DFT results

Crystal; Symmetry; Method; Heat of formation [eV per atom]
orthorhombic Nb₅Pt₆Sn₆; C222; DFT (PBE); -0.45